First-principles data

With DFT (r2SCAN), we obtain for TiSiAs (P4/nmm) an E_f of -0.7 eV per atom.
With DFT (r2SCAN), we obtain for Ir1 Rh3 Sn4 Sr2 (P-4m2, no. 115) an E_f of -0.6 eV per atom.
With r2SCAN+U, we obtain for Fe1 Mn1 O3 (Ibca, no. 73) an E_f of -1.8 eV per atom.
With DFT (r2SCAN), we obtain for Fe3 Hf4 Ir1 (Pmmm, no. 47) an E_f of -0.4 eV per atom.
Calculations on Te5 Y6 Zn1 (C2/m, no. 12) with r2SCAN+rVV10 yield an E_f of -1.4 eV per atom.
With DFT (r2SCAN), we obtain for Mg3RhIn3 (P63/mmc) an E_f of -0.3 eV per atom.
With r2SCAN+U, we obtain for Fe1 O24 P6 Ti3 (R3, no. 146) an E_f of -2.5 eV per atom.
With DFT (r2SCAN), we obtain for In2 Rh1 Sc1 (Cmcm, no. 63) an E_f of -0.6 eV per atom.
Calculations on Ti2VMo (F-43m) with DFT (r2SCAN) yield an E_f of 0.0 eV per atom.
Calculations on TiGa6 (P63/mmc) with DFT (r2SCAN) yield an E_f of -0.2 eV per atom.
With r2SCAN+rVV10, we obtain for K2TbDyS4 (P2/m) an E_f of -2.2 eV per atom.
With r2SCAN+rVV10, we obtain for Br1 Cl3 Ir1 (Cc, no. 9) an E_f of -0.6 eV per atom.
Calculations on SrMnNb2N4 (Cmcm) with DFT (r2SCAN) yield an E_f of -1.1 eV per atom.
Calculations on Ba3NI3 (C2/m) with r2SCAN+rVV10 yield an E_f of -1.7 eV per atom.
Calculations on Pd2 Pt1 Y8 (C2/m, no. 12) with DFT (r2SCAN) yield an E_f of -0.6 eV per atom.
Calculations on Bi1 Se6 Y3 (Cmc21, no. 36) with r2SCAN+rVV10 yield an E_f of -1.7 eV per atom.
Calculations on Fe6 Ga6 Lu1 (Immm, no. 71) with DFT (r2SCAN) yield an E_f of -0.3 eV per atom.
With DFT (r2SCAN), we obtain for Cu1 Ni2 Zn5 (I4/mmm, no. 139) an E_f of -0.2 eV per atom.
Calculations on Cd1 Ru2 Sc3 (P4/mmm, no. 123) with DFT (r2SCAN) yield an E_f of -0.6 eV per atom.
With DFT (r2SCAN), we obtain for In1 Ir1 La4 (F-43m, no. 216) an E_f of -0.6 eV per atom.
With DFT (r2SCAN), we obtain for Fe1 Pd2 (P-3m1, no. 164) an E_f of -0.1 eV per atom.
Calculations on Ba1 Cu1 Ir1 O5 (P-1, no. 2) with DFT (r2SCAN) yield an E_f of -1.4 eV per atom.
Calculations on Tl2HBr3 (C2/c) with r2SCAN+rVV10 yield an E_f of -0.7 eV per atom.
With DFT (r2SCAN), we obtain for Cr2 Na2 S6 U1 (C2/m, no. 12) an E_f of -1.4 eV per atom.
Calculations on Ag3 Ba1 F12 Na4 (Im-3, no. 204) with DFT (r2SCAN) yield an E_f of -2.4 eV per atom.
Calculations on Ge1 Sn2 Te3 (Immm, no. 71) with r2SCAN+rVV10 yield an E_f of -0.2 eV per atom.
With DFT (r2SCAN), we obtain for Al4 Au1 Cu15 (P4/mmm, no. 123) an E_f of -0.2 eV per atom.
Calculations on Cs1 Hf1 O3 Rb1 (Cmcm, no. 63) with DFT (r2SCAN) yield an E_f of -2.7 eV per atom.
Calculations on Ir1 Nb12 Pt3 (Pmmm, no. 47) with DFT (r2SCAN) yield an E_f of -0.5 eV per atom.
Calculations on Sc2Mo4Co3C3 (C2/c) with DFT (r2SCAN) yield an E_f of -0.2 eV per atom.
With r2SCAN+rVV10, we obtain for Na2 Rb1 S4 V1 (I-42m, no. 121) an E_f of -1.3 eV per atom.
With r2SCAN+U, we obtain for Mn1 O4 Ta1 (P2/c, no. 13) an E_f of -2.7 eV per atom.